Computed values

Task: estimate the r²SCAN on HSE06 geometries result for a substitutional As dopant neighboring a substitutional Pt dopant in diamond cubic Si (charge -1, spin 1, about C3v symmetry, nucleus: Si with 3 Si at 2.34 to 2.36 Å and 1 As at 2.37 Å, 3.88 Å from the atom with the most spin, mean of 3 alike) (remark: the ground state is unsure; sensitive to the k-mesh).
Answer: net unpaired spin inside the atomic Voronoi polyhedron 0.024 electrons